Q: What does HSE06 on r²SCAN geometries give for an O atom (bonded to 3 Ga; 3.26 Å from the defect) at an O vacancy (charge +2; the missing O was bonded to 1 In, 1 Ga and 1 Zn; nearest metals Zn at 2.2 Å, In at 2.4 Å, Ga at 2.7 Å, Ga at 3.2 Å and Ga at 3.8 Å) in amorphous indium gallium zinc oxide with an atomic ratio of In:Ga:Zn = 1:4:1 (remark: such values missed their lab check; a learned potential made the glass)?
A: The ¹⁷O NMR quadrupolar coupling parameter C_Q is 4.56 MHz.

Q: What does harmonic transition-state theory on r²SCAN+rVV10//rev-vdW-DF2 give for the reaction HI* → H* + I* on Mo(110) precovered with 10.7 F per nm² (1.12 nm² cell) (remark: the same calculation in rev-vdW-DF2 missed its lab check on clean surfaces' barriers; the layer has a lower arrangement that the search missed; the layer rearranges into a higher form than its reference, and a lower one may exist; any barrier to entering the layer is left out; the saddle is mainly another motion than the bond's breaking)?
A: The log10(sr) at 300 °C, with sr the reactive sticking coefficient without blocking by the layer is 0.0.

Task: estimate the optB88-vdW//rev-vdW-DF2 result for N2_ads → 2 N_ads on Ru(10-15) (NH precoverage = 8.9 nm⁻²) (1.35 nm² cell) (remark: the same calculation in rev-vdW-DF2 missed its lab check on clean surfaces' barriers; the barrier may be too high, as the path starts above the reactants' lowest state).
Answer: Ea from the adsorbed reactant 1.11 eV, ETS relative to the gas-phase reactant 0.95 eV and ΔEa,app (covered − clean), with gas-phase reference states 1.29 eV

Q: What does HSE06 hybrid DFT give for the oxygen-vacancy–hydrogen complex near the interface of a-Al2O3-capped β-Ga2O3(-201) (1.4 Å into the amorphous Al2O3 from interface 1) (remark: one site in one model; not checked against measurements)?
A: The binding energy (positive if bound) relative to interstitial H 5.3 Å into the amorphous Al2O3 (Fermi level at the CBM of β-Ga2O3) is 1.09 eV.

Task: estimate the G0W0@ωB97X-D3(BJ)//ωB97X-D3(BJ) result for gaseous SiFI (name: fluoroiodosilylene).
Answer: electron binding energy of occupied level 1, numbered downward from the highest with degenerate levels taken together 9.7 eV, electron binding energy of occupied level 2, numbered downward from the highest with degenerate levels taken together 10.3 eV, electron binding energy of occupied level 3, numbered downward from the highest with degenerate levels taken together 10.4 eV, electron binding energy of occupied level 4, numbered downward from the highest with degenerate levels taken together 13.9 eV, electron binding energy of occupied level 5, numbered downward from the highest with degenerate levels taken together 16.3 eV and electron binding energy of occupied level 6, numbered downward from the highest with degenerate levels taken together 18.7 eV

Q: What does PW6B95-D3(BJ)//ωB97X-D3(BJ) give for the gas-phase protolysis MoO2(CH3O)Br + CH3OH → MoO2(CH3O)2 + HBr (remark: the same calculation in ωB97M-V missed its lab check on activation energies)?
A: The activation enthalpy at 298 K relative to the separated reactants on the singlet surface is 28.8 kJ/mol.

Q: What does r2SCAN meta-GGA give for an O atom (bonded to 3 In and 1 Zn; 3.53 Å from the defect) at an O vacancy (charge 0; the missing O was bonded to 3 In and 1 Zn; nearest metals In at 1.6 Å, In at 2.1 Å, In at 2.4 Å, Zn at 2.7 Å and In at 3.7 Å) in amorphous In-Zn oxide (In:Zn = 2:1) (remark: such values missed their lab check; a learned potential made the glass; it may ionize in a larger cell)?
A: The ¹⁷O NMR quadrupolar coupling parameter C_Q is -1.35 MHz and the asymmetry ηQ of the quadrupole coupling tensor is 0.29.

Task: estimate the r²SCAN+rVV10 result for wurtzite ZnS with 50% Cd on the cation sublattice (stress-free, one quasi-random Zn24Cd24S48 cell, single domain) (remark: not checked against measurements).
Answer: elastic stiffness coefficient c11 (Voigt notation) 103 GPa, elastic stiffness coefficient c12 (Voigt notation) 58 GPa, elastic stiffness coefficient c13 (Voigt notation) 49 GPa, elastic stiffness coefficient c33 (Voigt notation) 119 GPa and elastic stiffness coefficient c44 (Voigt notation) 20 GPa

Q: What does RPBE give for Mn substituting for Al at the IrAl(110)/Ta-terminated WC-type TaN(0001) coincidence interface (one solute atom per 1.14 nm², matched at 9:16 surface cells, rotated by 5.9°, TaN strained by -0.4% and -4.2%) (remark: not checked against measurements; an idealized interface, with no sites tried inside the TaN)?
A: The segregation energy at the most stable site, relative to a substitutional site in bulk IrAl (negative = favorable segregation) is 0.02 eV.

Task: estimate the rev-vdW-DF2 result for Ni(CH2CHCH2)2* → Ni(CH2CHCH2)* + CH2CHCH2* on H-precovered (10.7 nm⁻²) Al/Ni-terminated NiAl(110) (0.94 nm² cell) (remark: this method missed its lab check on clean surfaces' barriers; the layer rearranges into a higher form than its reference, and a lower one may exist).
Answer: Ea from the adsorbed reactant 0.05 eV, ETS relative to the gas-phase reactant -0.74 eV and ΔEa,app (covered − clean), with gas-phase reference states 0.10 eV

Task: estimate the HSE06 hybrid DFT result for a substitutional Nb impurity at the Si site (NbSi) in 4H-carborundum [P6_3mc, #186] (4H polytype, charge 0, spin 1/2, on the quasi-cubic site of Si, about C1 symmetry, nucleus: Si with 4 C at 1.86 to 1.91 Å, 3.03 Å from the atom with the most spin) (remark: not fully relaxed).
Answer: atomic spin population (Voronoi partitioning) 0.015 electrons, atomic s spin population ρs (PAW sphere) 0.006 electrons, atomic p spin population ρp (PAW sphere) 0.004 electrons and Nd↑ − Nd↓ in the atom's PAW sphere 0.003 electrons

Task: estimate the PBEsol on HSE06 geometries result for a defect pair of a substitutional Ga impurity at the Hf site and a substitutional W impurity at the Hf site (GaHf–WHf) in ordered Hf0.5Zr0.5O2 [Pc, #7] (polar orthorhombic phase, Hf and Zr in alternate (001) planes, charge 0, spin 1/2, about C1 symmetry, nucleus: Zr with 7 O at 2.06 to 2.27 Å, 3.39 Å from the atom with the most spin) (remark: hardly checked against measurements for such a metal; the isotropic part is numerically unsure by about 3 MHz; the isotropic part lacks core polarization).
Answer: isotropic component of the ⁹¹Zr hyperfine tensor -9.96 MHz

Q: What does HSE06 hybrid DFT give for Mg on Hf's site next to S on O's site in monoclinic HfO2 [P21/c] (charge +1, spin 1/2, on the O site with 3 Hf at a mean 2.08 Å, about C1 symmetry, nucleus: O with 4 Hf at 2.12 to 2.37 Å, 3.14 Å from the atom with the most spin) (remark: this charge is never the stable one)?
A: The atomic p spin population ρp (PAW sphere) is 0.019 electrons.

Task: estimate the r2SCAN meta-GGA result for an O atom (bonded to 4 In; 3.07 Å from the defect) at an O vacancy (charge 0; the missing O was bonded to 4 In; nearest metals In at 1.9 Å, In at 2.3 Å, In at 2.5 Å, In at 2.7 Å and Zn at 3.1 Å) in amorphous In-Zn oxide (In:Zn = 5:1) (remark: not checked against measurements; a learned potential made the glass; it may ionize in a larger cell; with the core hole its sign may differ).
Answer: O 1s binding energy shift in the initial-state approximation, relative to the O mean in the pristine film 0.23 eV and initial-state O 1s core-level binding energy shift relative to the same atom in the defect-free structure 0.12 eV

Q: What does rev-vdW-DF2 give for the band of the twist of NH2 bonded to Hf and Si (mixed with the rock of NH2 bonded to Hf and Si; the lower in wavenumber of 2 such; 2 modes per cell) at the reacting site after the step N-HfCl3* + N2H4 → N-HfCl2(NHNH2)* + HCl (earlier: HfCl4 binds at N-H and loses Cl as HCl) on (0001)-oriented β-Si3N4 with 6.0 NH2 and 6.0 NH surface species per nm² (1.5 nm² cell) (remark: such values missed their lab check in r2SCAN+rVV10; the product may have lower forms)?
A: The intensity-weighted mean harmonic frequency is 866 cm^-1.

Task: estimate the r2SCAN meta-GGA result for an O atom (bonded to 1 Ga and 2 Zn; 2.86 Å from the defect) at an O vacancy holding one H (charge +1; as H on metal; the missing O was bonded to 1 Ga and 3 Zn; nearest metals Zn at 1.7 Å, Zn at 2.1 Å, Zn at 2.2 Å, Ga at 3.0 Å and Zn at 3.4 Å) in a-GaZnO (Ga:Zn = 1:5) (remark: such values missed their lab check; a learned potential made the glass; the sign means little, as η is near 1).
Answer: ¹⁷O NMR quadrupolar coupling parameter C_Q 2.86 MHz and asymmetry ηQ of the quadrupole coupling tensor 0.90

Task: estimate the spin-polarized r²SCAN+rVV10 on geometries relaxed without spin result for a shorted capacitor of wurtzite Al0.67Sc0.33N (0001) on Pt(111) and under Ti(0001) (8 cation planes thick, ordered alloy with zigzag chains of the rarer cation, fcc Pt and hcp Ti strained to fit the film, single domain, polarized away from the top interface) (remark: the same calculation in HSE06 missed its lab check; an electrode reconstructed; an interface reacted).
Answer: electron SBH at the interface on the tail side of the polarization vector 1.09 eV, electron injection barrier at the electrode to which the polarization points 2.28 eV, hole barrier Φh at the interface with negative bound polarization charge 2.40 eV and Schottky barrier for holes ΦBp (P toward the contact) 1.21 eV

Task: estimate the HSE06 on r²SCAN+rVV10 geometries result for ZrO2 (polar orthorhombic, Pca2_1) co-doped with La on 3.12% and Sc on 3.12% of cation sites, with charge-compensating vacancies on 1.56% of the O sublattice (stress-free, one quasi-random Zr30LaScO63 cell, uniform polarization reversal through the tetragonal structure).
Answer: computed band gap (at the transition state) 5.10 eV

Q: What does rev-vdW-DF2 give for the reaction AlI3* → AlI2* + I* on Al-terminated γ-TiAl(110) precovered with 8.8 Cl per nm² (1.37 nm² cell) (remark: the layer has a lower arrangement that the search missed; the surface itself rearranges; the layer rearranges into a higher form than its reference, and a lower one may exist; the search may have missed a lower arrangement of the layer; may include a further rebuilding of the surface; the layer is metastable)?
A: The stretched Al-I bond length in the TS geometry (bond breaking) is 4.11 Å, the imaginary frequency of the transition state (magnitude, rigid slab) is 19 cm^-1, the q_ads(TS), net Bader charge is 0.16 e and the change in forward activation energy on including zero-point energy is -0.01 eV.

Task: estimate the r2SCAN meta-GGA result for O at an interstitial site (O_i) in titanium monocarbide (TiC) [Fm-3m, #225] (most stable site, O takes a site of C and pushes that atom out, O next to 6 Ti and 1 C, host C displaced off the lattice sites).
Answer: shortest O-Ti interatomic distance 2.11 Å, shortest O-C interatomic distance 2.48 Å and O offset from the closest perfect-lattice C position (a vacancy) 0.20 Å

Q: What does HSE06 on r²SCAN geometries give for an O atom (bonded to 4 In; 3.38 Å from the defect) at interstitial H (charge +1; as a hydroxyl; nearest metals Zn at 2.5 Å, In at 2.5 Å, Ga at 2.7 Å, In at 2.7 Å and In at 2.9 Å) in amorphous indium gallium zinc oxide with an atomic ratio of In:Ga:Zn = 2:1:1 (remark: such values missed their lab check; a learned potential made the glass; includes a lasting rearrangement of the glass)?
A: The ¹⁷O NMR quadrupolar coupling parameter C_Q is -2.32 MHz.

Task: estimate the rev-vdW-DF2//r²SCAN+rVV10 result for the reaction Bi (adatom) + As (top layer) → Bi (top layer) + As (adatom) (incorporation of an adatom) on clean GaAs(110) (1.35 nm² cell) (remark: not checked against measurements).
Answer: incorporation energy E_inc, negative for favourable incorporation 0.61 eV

Task: estimate the G0W0@ωB97X-D3(BJ)//ωB97X-D3(BJ) result for gaseous B(NMe2)2 (name: bis(dimethylamido)boron) (remark: not checked against measurements).
Answer: electron binding energy of occupied level 1, numbered downward from the highest with degenerate levels taken together 6.8 eV, electron binding energy of occupied level 2, numbered downward from the highest with degenerate levels taken together 8.5 eV, electron binding energy of occupied level 3, numbered downward from the highest with degenerate levels taken together 8.8 eV, electron binding energy of occupied level 4, numbered downward from the highest with degenerate levels taken together 9.8 eV, electron binding energy of occupied level 5, numbered downward from the highest with degenerate levels taken together 10.0 eV and electron binding energy of occupied level 6, numbered downward from the highest with degenerate levels taken together 12.8 eV

Q: What does HSE06 on r²SCAN geometries give for an O atom (bonded to 4 In at 2.10 to 2.29 Å) in amorphous indium gallium zinc oxide with an atomic ratio of In:Ga:Zn = 2:1:2 (defect-free, quenched sample 5) (remark: such values missed their lab check; a learned potential made the glass)?
A: The ¹⁷O NMR quadrupolar coupling parameter C_Q is -3.01 MHz.

Task: estimate the LAK on r²SCAN geometries result for an O atom (bonded to 1 In and 2 Ga; 3.34 Å from the defect) at an O vacancy (charge 0; the missing O was bonded to 3 Ga; nearest metals Ga at 1.6 Å, Ga at 1.7 Å, Ga at 2.3 Å, Ga at 2.9 Å and Ga at 3.1 Å) in a-InGaO (In:Ga = 1:2) (remark: such values missed their lab check; a learned potential made the glass).
Answer: ¹⁷O NMR quadrupolar coupling parameter C_Q 5.19 MHz

Task: estimate the RPBE//r²SCAN+rVV10 result for the reaction O-Cu(hfac)* + N2H4 → O-Cu(NHNH2)* + Hhfac (co-reactant's ligand exchange; following O-H* + Cu(hfac)2 → O-Cu(hfac)* + Hhfac; the grafted Cu is bonded to one O of the surface) on α-cristobalite SiO2(101) with 4.9 single silanols per nm² (1.63 nm² cell) (remark: r2SCAN+rVV10 missed its lab check on barriers).
Answer: energy barrier measured from the adsorbed state 1.36 eV, apparent barrier referenced to separated reactants 0.59 eV, energy barrier of the reverse surface reaction, from adsorbed products 0.18 eV and Ea,overall incl. desorption (largest energy increase from any state to a later one) 1.36 eV

Q: What does LAK on r²SCAN geometries give for an O atom (bonded to 3 In and 1 Ga; 2.71 Å from the defect) at an O vacancy with one H 3.5 Å away (charge -1; as H on metal; the missing O was bonded to 3 In and 1 Ga; the metals nearest to the vacant site are In at 1.6 Å, In at 1.8 Å, In at 2.2 Å, Zn at 3.5 Å and Ga at 3.6 Å) in amorphous InGaZnO4 (remark: such values missed their lab check; a learned potential made the glass; metals trap two of the electrons, and in HSE06 such forms are almost never as stable as charge +1)?
A: The ¹⁷O NMR quadrupolar coupling parameter C_Q is 4.67 MHz.

Task: estimate the rev-vdW-DF2 result for a parallel bilayer of WSi2N4 sliding from AbBcBbA BcCaCcB to AbBcBbA CaAbAaC stacking (under a vertical pressure of 1 GPa, sites lettered from the bottom, anions in capitals) (remark: the same calculation in r2SCAN+rVV10 missed its lab check).
Answer: FK-model width of a shear domain boundary 6.52 nm

Q: What does RPBE give for a single C adatom on Rh(100) (remark: the same calculation in r2SCAN+rVV10 missed its lab check on barriers)?
A: The surface migration energy by the hopping mechanism, easiest direction is 1.332 eV.

Q: What does HISS give for a V_O–Cl complex near the interface of SiO2 with Si3N4 (0.2 Å into the amorphous Si3N4 from interface 1) (remark: one site in one model; the defect moves or rebonds away from this site; not checked against measurements)?
A: The energy of reaction for passivation, atoms referenced to Cl2 molecules, Fermi energy at midgap of a-Si3N4 (negative = exothermic) is -0.64 eV and the passivation reaction energy with HCl as source and 1/2 H2 as by-product, EF at mid-gap of amorphous Si3N4 (negative if exothermic) is 0.38 eV.

Task: estimate the r2SCAN meta-GGA result for zirconium disilicide (ZrSi2) [Cmcm, #63] (C49 structure, axes c < a < b, in shear on (010) along [001], other stresses relaxed).
Answer: bond distance r_Zr–Si (bond with the largest elongation, shear strain 0%) 2.821 Å, bond distance r_Zr–Si (bond with the largest elongation, shear strain 1.4%) 2.837 Å, bond distance r_Zr–Si (bond with the largest elongation, shear strain 3.5%) 2.862 Å, bond distance r_Zr–Si (bond with the largest elongation, shear strain 7%) 2.912 Å, bond distance r_Zr–Si (bond with the largest elongation, shear strain 10.5%) 2.973 Å and bond distance r_Zr–Si (bond with the largest elongation, shear strain 14%) 3.063 Å

Q: What does harmonic transition-state theory on RPBE//rev-vdW-DF2 give for the Si2Cl6* → SiCl2SiCl3* + Cl* step on a NiSi(111) slab with Ni/Si termination and 1.3 iPr-amd per nm² already adsorbed (1.54 nm² cell, iPr-amd: N,N'-diisopropylacetamidinate) (remark: may be too fast, as any rise to the separated fragments isn't counted)?
A: The log10(sr) at 300 °C, with sr the reactive sticking coefficient without blocking by the layer is -12.9.